DFT results

formula; system; theory; remark; calculated band gap [eV]
α-In2Se3-type monolayer of AlGaSe3 (Se-Al-Se-Ga-Se from the bottom); relaxed from a polar start, fourfold metal below and sixfold above; HSE06 on r2SCAN+rVV10 geometries; "not checked against measurements; another form is lower than the polar one"; 1.86
4-layer GaSe with AbbA CaaC AccA CaaC stacking; sites lettered from the bottom, anions in capitals; HSE06 on r2SCAN+rVV10 geometries; not checked against measurements; 2.13